{"formula": "CH3CH(CH3)OH adsorbed on Mo(110) precovered with 10.7 F per nm²", "case": "1.12 nm² cell", "xc": "rev-vdW-DF2", "remark": "the layer has a lower arrangement that the search missed", "q_Bader(ads) [e]": 0.13, "change in surface work function after adsorption [eV]": -0.74, "upper end of the adsorbate's harmonic vibrational spectrum [cm-1]": 3311}
{"formula": "amorphous In-Ga-Zn oxide (In:Ga:Zn = 1:1:2)", "case": "O atom (bonded to 2 Ga and 1 Zn; 3.39 Å from the defect) at an O vacancy holding two H (charge +2; as one H on metal and a hydroxyl; the missing O was bonded to 1 Ga and 2 Zn; nearest metals Ga at 1.9 Å, Zn at 2.0 Å, Zn at 2.5 Å, Ga at 3.3 Å and Zn at 3.4 Å)", "xc": "LAK on r2SCAN geometries", "remark": "such values missed their lab check; a learned potential made the glass", "nuclear quadrupole coupling constant C_Q of ¹⁷O [MHz]": 4.46}
{"formula": "bilayer PtS2 in antiparallel alignment as it slides from the AbC AcB to the AbC BaC configuration", "case": "layers pressed together at 8 GPa, registry given from bottom to top, anions as capital letters", "xc": "rev-vdW-DF2", "remark": "not checked against measurements", "maximum interlayer shear stress [MPa]": 1832}
{"formula": "the aqueous cleavage of the Si-O bond of Si(NH2)2(OH)-OSiH3 (a cluster model of silicon oxynitride) by water (helped by H3PO4)", "case": "3 further explicit waters, etchant at 1 mol/L, associative path", "xc": "ωB97M-V/C-PCM//B3LYP-D4", "remark": "this method missed its lab check; probably overstates the barrier, as another protonated group would leave first", "activation free energy at 25 °C (largest rise from the reactants or any earlier minimum) [kJ/mol]": 61.1, "log10(k_Eyring/s⁻¹) per bond at 25 °C with 1 mol/L etchant": 2.1}
{"formula": "bare GaN(10-10)", "case": "N atom (bonded to 2 C and Ti; one of 2 alike) of intact adsorbed Ti(NMe2)4, coverage 1.01 per nm²", "xc": "r2SCAN+rVV10", "remark": "partly dissociated, with a bond stretched by over 18%", "bond length d(N-C) [Å]": 1.45, "bond length d(N-Ti) [Å]": 1.92, "height above the topmost non-hydrogen atom of the adsorbate-free surface [Å]": 3.5}
{"formula": "adsorbate-free Pt(111) surface", "case": "ordered monolayer of the sulfonic acid C4H10O3S (R-SO3H → RSO3* + ½ H2, R = butyl), areal density 4.28 nm⁻², 2-molecule supercell", "xc": "BEEF-vdW on rev-vdW-DF2 geometries", "remark": "this kind of calculation missed its lab check; such changes were mostly too negative; includes a rearrangement of the surface", "overlayer-induced change in work function ΔW [eV]": -1.17}
{"formula": "surface reaction MoBr4* + SiI3* → MoBr3* + SiBrI3* on an Mo/Si-terminated (110) slab of tetragonal MoSi2", "xc": "optB88-vdW//rev-vdW-DF2", "remark": "the same calculation in rev-vdW-DF2 missed its lab check", "activation energy E_a (reference: reactants adsorbed separately) [eV]": 1.04}
{"formula": "the transition state of the gas-phase reaction Ru(C2H5)Cp(CO)2 + C6H5OH → Ru(OC6H5)Cp(CO)2 + C2H6", "case": "singlet path, step 2 of 2; second reactant: a molecular model of a phenolic hydroxyl; surface modeled: an oxidised carbon mask, or a resist", "xc": "ωB97X-D3(BJ)", "Ru-C internuclear distance for the bond broken in going from reactants to products [Å]": 3.51, "MBO of the Ru–C bond that breaks in the reaction": 0.04, "H-O internuclear distance for the bond broken in going from reactants to products [Å]": 2.73, "MBO of the H–O bond that breaks in the reaction": 0.00, "ruthenium–oxygen distance for the bond that the reaction forms [Å]": 2.54, "bond order (Mayer) of the Ru–O bond formed on going from reactants to products": 0.04}
{"formula": "tetragonal PTO", "case": "F interstitial (F(i))", "xc": "hybrid DFT (HSE06)", "remark": "the guest may have taken a host atom's site; this charge state isn't settled", "shortest F–Ti bond length, q = +3 [Å]": 1.88}
{"formula": "Al(C2H5)2(Cp)* → Al(C2H5)(Cp)* + C2H5* on the Al/Co-terminated CoAl(110) surface", "xc": "harmonic transition-state theory on rev-vdW-DF2", "remark": "this method missed its lab check on barriers; an adsorbate's ring lies on the surface, and has nearly left its metal; the program warned about an electronic state", "log10 of the forward rate constant in s⁻¹ at 200 °C": 13.0, "log10 of the forward rate constant in s⁻¹ at 300 °C": 13.0, "log10 of the forward rate constant in s⁻¹ at 400 °C": 12.9, "log10(k_rev/s⁻¹) at 300 °C, per site at unit coverages": 9.1}
{"formula": "a-InGaO (In:Ga = 3:1)", "case": "O atom (bonded to 3 In and 1 Ga; 3.26 Å from the defect) at an O vacancy (charge 0; the missing O was bonded to 4 In; nearest metals In at 1.8 Å, In at 2.0 Å, In at 2.4 Å, In at 2.6 Å and In at 3.3 Å)", "xc": "HSE06 on r2SCAN geometries", "remark": "such values missed their lab check; a learned potential made the glass; it may ionize in a larger cell", "nuclear quadrupole coupling constant C_Q of ¹⁷O [MHz]": 1.39}
{"formula": "individual nickel atom adsorbed on the (110) surface of copper under an equibiaxial compressive strain of 1.5%", "xc": "transition-state theory on PBEsol with r2SCAN+rVV10's prefactor", "remark": "not checked against measurements; the prefactor is assumed, and may be tenfold off", "per-path rate constant for adatom exchange with a surface atom at 25 °C [s⁻¹]": 3.3e+07, "per-path rate constant for adatom exchange with a surface atom at 100 °C [s⁻¹]": 3.6e+08, "per-path rate constant for adatom exchange with a surface atom at 250 °C [s⁻¹]": 5.6e+09, "per-path rate constant for adatom exchange with a surface atom at 400 °C [s⁻¹]": 2.6e+10}
{"formula": "Si(100)-(2×1) slab with one OH at the same end of every dimer in a row and one H at the opposite end", "case": "C atom (in C16H41HfN4; bonded to 3 H and C; one of 8 alike) of reacted Hf(NEt2)4 (turned into C16H41HfN4 (with H from the slab, on O)), surface concentration Γ = 0.42 nm⁻²", "xc": "PBEsol ΔSCF on r2SCAN+rVV10 geometries", "remark": "not checked against measurements; the surface is metastable, as it has a lower form; other products may be lower", "core-level C 1s binding-energy shift (relative to C bonded to 3 H and C in gaseous Hf(NEt2)4) [eV]": -0.40}
{"formula": "Pca2₁ HfO2 with Al on 6.25% and Ta on 6.25% of the cation sites", "case": "ε = 0% (biaxial), (001) film, Hf28Al2Ta2O64 SQS supercell, uniform P reversal, spacer and polar layers trading places", "xc": "r2SCAN+rVV10", "volume per cation site at the transition state [Å^3]": 33.06, "calculated band gap E_g (at the transition state) [eV]": 4.30}
{"formula": "MgF2(110)", "case": "ligand transfer F* + Al(C2H5)3 → C2H5* + AlF(C2H5)2, which hands C2H5 to a top Mg atom (originally bonded to 5 F), 1.58 nm² cell", "xc": "r2SCAN+rVV10", "r(C-Mg) at the TS, bond formed [Å]": 2.21, "r(Al-F) at the TS, bond formed [Å]": 1.89, "aluminum-carbon distance in the transition-state geometry, for the bond that breaks [Å]": 2.77, "F-Mg interatomic distance at the saddle point, shorter of two bonds the reaction breaks [Å]": 1.98, "r‡(F-Mg), longer of two cleaved bonds [Å]": 2.10, "ω_imag at the TS, lower bound on its absolute value [cm-1]": 129}
{"formula": "6-cation-layer free-standing (0001) slab of hexagonal wurtzite ZnO (P63mc)", "case": "2×2 in-plane supercell, A = 36 Å², 1 NH2⁻ added to the positive termination and an equal number of H⁺ to the negative one", "xc": "r2SCAN+rVV10", "remark": "not checked against measurements; unsure, as the film's gap is nearly or fully closed in r2SCAN+rVV10; sensitive to the arrangement of H", "vacuum level (VL) offset of the +P face with respect to the −P face [eV]": -3.57}
{"formula": "a shorted capacitor of polar (Pca21) Hf0.5Zr0.5O2 (111) between Ru(0001) electrodes", "case": "6 cation planes thick, ordered alloy, hcp Ru strained to fit the film, abrupt single-domain model, polarization counted from cubic fluorite, with Mo in place of all the outermost cations and 1 O added for each outermost cation at its top interface, at the top electrode", "xc": "PBEsol with a finer k-mesh on r2SCAN+rVV10 geometries", "remark": "the same calculation in r2SCAN+rVV10 missed its lab check; rough, as the potential in the film isn't linear; includes any change in the interface's bonding", "change in the interfacial barrier E_C − E_F on ferroelectric switching (P away from minus toward the electrode) [eV]": 0.18}
{"formula": "regular Si-Si bond with added 2 H near the interface of SiO2 on relaxed Si0.25Ge0.75(001)", "case": "within Si0.25Ge0.75, 0.7 Å from interface no. 2", "xc": "hybrid DFT (HSE06)", "remark": "one site in one model", "net spin moment of the cell at charge 0 [μ_B]": 0.00}
{"formula": "Al (aluminum)", "sg": "Fm-3m, cubic", "case": "Bi diffusion via vacancies, substitutional on the Al site, paired with V_Al", "xc": "DFT (r2SCAN)", "remark": "not checked against measurements", "migration barrier in all three dimensions [eV]": 0.83, "maximum saddle-point energy of the dopant-moving jumps, with the lowest dopant–vacancy pair as zero [eV]": 0.26, "binding energy of the solute–vacancy pair (positive values mean binding) [eV]": 0.53}
{"formula": "Ti2N (dititanium nitride)", "sg": "P42/mnm, tetragonal", "case": "bromine trapped by the titanium vacancy, Br coordination: 4 N + 5 Ti, incl. E_f of the Ti vacancy, μ_Br from Br2(g), μ_Ti from elemental Ti", "xc": "r2SCAN+rVV10 on rescaled r2SCAN geometries", "remark": "not checked against measurements", "E_sol (no ZPE) [eV]": 4.07, "heat of solution with the ZPE correction calculated in r2SCAN [eV]": 4.09}
{"formula": "initially bare tetragonal SrTiO3(001), TiO2-ended, after adsorbing 0.8 HCl per nm²", "case": "1.21 nm² cell", "xc": "r2SCAN+rVV10", "q_H from Bader charge analysis, averaged over added H with 1 O in the first coordination shell [e]": 0.59, "d(H-O), mean for added H bonded to 1 O [Å]": 0.969}
{"formula": "zinc-blende aluminum arsenide", "case": "O-O pair (O(As)–O(As)), charge +2, C2v symmetry, local vibrational mode: the 7th highest of 10 found about its light atoms, in a phonon gap", "xc": "DFT (r2SCAN)", "remark": "its lab check passed, but had no case like this; further local modes may be missing", "Δω_harm (¹⁶O → ¹⁸O at both defect O atoms) [cm-1]": -7.2}
{"formula": "AlSb (aluminum antimonide)", "sg": "F-43m, cubic", "case": "Na-for-Al substitution (Na(Al)), in the q = -2 charge state", "xc": "DFT-PBEsol", "separation between the sodium atom and each of its 4 nearest antimony atoms [Å]": 2.81}
{"formula": "CHC adsorbed on Rh(100)", "xc": "r2SCAN+rVV10//rev-vdW-DF2", "remark": "the same calculation in rev-vdW-DF2 missed its lab check", "ΔE_form (ref. CH4(g) and H2(g)) [eV]": 1.89}
{"formula": "α-cristobalite SiO2(101) surface with 4.9 single silanol groups per nm²", "case": "gain peak (mostly the O-H stretch of hydrogen-bonded OH bonded to Si) in the infrared difference spectrum (after less before, reacting groups only, field normal to the surface, 20 cm-1 line width) of the step O-MoOCl3* + NH3 → O-MoOCl2(NH2)* + HCl (earlier: MoOCl4 binds at O-H and loses Cl as HCl), slab model with a cell area of 1.6 nm²", "xc": "r2SCAN+rVV10", "remark": "not checked against measurements; the product may have lower forms", "IR intensity increase ΔI per cell, as one line of the same peak height [km/mol]": 300}
{"formula": "SiH3N(CH3)2 adsorbed at Co/Si-terminated CoSi(100) with 0.6 nm⁻² of pre-adsorbed iPr-dad", "case": "1.56 nm² cell, iPr-dad: 1,4-diisopropyl-1,4-diazabutadiene", "xc": "rev-vdW-DF2", "remark": "it may split as it lands", "q_Bader(ads) [e]": -0.20, "change in surface work function after adsorption [eV]": -0.30, "upper end of the adsorbate's harmonic vibrational spectrum [cm-1]": 3039}
{"formula": "Ge monomer on bare MgO(100)", "xc": "DFT-PBEsol", "remark": "the same calculation in r2SCAN+rVV10 missed its lab check on barriers; assumes that the spin changes freely along the path", "lowest-barrier direction's hop activation energy [eV]": 0.578}
{"formula": "a-GaZnO (Ga:Zn = 2:1)", "case": "H atom (neighbours Ga at 1.69 Å (which has 3 O), Ga at 1.74 Å (3 O); nearest O at 2.60 and 2.63 Å) at an O vacancy holding one H (charge 0; as H on metal; the missing O was bonded to 2 Ga and 1 Zn; nearest metals Ga at 1.8 Å, Ga at 1.8 Å, Zn at 2.2 Å, Ga at 3.0 Å and Zn at 3.1 Å)", "xc": "LAK on r2SCAN geometries", "remark": "not checked against measurements; a learned potential made the glass; this form is never the stable one in HSE06", "¹H isotropic hyperfine coupling constant [MHz]": 1.3, "smallest-magnitude principal value of the ¹H hyperfine tensor [MHz]": 0.2, "middle eigenvalue of the ¹H hyperfine matrix (ordered by magnitude) [MHz]": 0.3, "principal hyperfine parameter A_ii of ¹H (largest in magnitude) [MHz]": 3.2}
{"formula": "interstitially incorporated Co in amorphous TiSi2O6", "case": "energetically preferred site of each cell, arithmetic mean over cells", "xc": "r2SCAN+rVV10 on r2SCAN geometries", "remark": "not checked against measurements; a learned potential made the glass; charge or spin leaves the guest in some cells; an electronic state is unsure", "(0/−) defect level above the top of the valence band [eV]": 3.67}
{"formula": "reaction Ru(Me-amd)2(CO)2* → Ru(Me-amd)2(CO)* + CO* on Ru(10-15) precovered with 5.9 CO per nm²", "case": "1.69 nm² cell, Me-amd: N,N'-dimethylacetamidinate", "xc": "harmonic transition-state theory on optB88-vdW//rev-vdW-DF2", "remark": "the same calculation in rev-vdW-DF2 missed its lab check on clean surfaces' barriers; the saddle has no imaginary mode on a rigid slab; may be too fast, as any rise to the separated fragments isn't counted", "log10 of the forward rate constant in s⁻¹ at 200 °C": 8.2, "log10 of the forward rate constant in s⁻¹ at 300 °C": 9.0, "log10 of the forward rate constant in s⁻¹ at 400 °C": 9.5}
{"formula": "the reaction SiHCl3* → SiCl3* + H* on Si-terminated TaSi2(10-12) precovered with 17.7 Ta per nm²", "case": "1.53 nm² cell", "xc": "rev-vdW-DF2", "remark": "this method missed its lab check on clean surfaces' barriers; an adsorbed state may be short-lived; it may split as it lands; the layer has a lower arrangement that the search missed; the surface itself rearranges; the path may rise further; only an estimate, as no saddle converged", "E_TS − E_IS, with the adsorbed reactant as initial state [eV]": 0.28}
{"formula": "otherwise H-terminated Ge(001)-(2×1)", "case": "reaction SiH2Cl2(g) → SiH2Cl* + Cl* (dissociative adsorption; SiH2Cl goes to the Ge atom and Cl to the Ga atom) at the two atoms of one dimer (bare Ge and bare Ga), 2.56 nm² simulation cell", "xc": "transition-state theory on HSE06-D3(BJ)//r2SCAN+rVV10 with a ωB97M-V cluster correction", "remark": "r2SCAN+rVV10 missed its lab check on barriers", "log₁₀ of the rate of crossing the barrier from the gas, per free site, in s⁻¹, at p = 1 Torr and T = 300 °C": -0.3, "log₁₀ of the rate of crossing the barrier from the gas, per free site, in s⁻¹, at p = 1 Torr and T = 400 °C": -0.1, "log₁₀ of the rate of crossing the barrier from the gas, per free site, in s⁻¹, at p = 1 Torr and T = 500 °C": 0.2, "base-10 logarithm of the rate constant (s⁻¹) at 300 °C, with the adsorbed state as the initial state": 5.5, "base-10 logarithm of the rate constant (s⁻¹) at 400 °C, with the adsorbed state as the initial state": 6.5, "base-10 logarithm of the rate constant (s⁻¹) at 500 °C, with the adsorbed state as the initial state": 7.3}